First-principles data

| formula | symmetry | case | method | magnetic moment per atom [Bohr magnetons per atom] |
|---|---|---|---|---|
| CrAu3 | Pm-3m | on the lattice of CrIr3 | DFT-r2SCAN | 1.15 |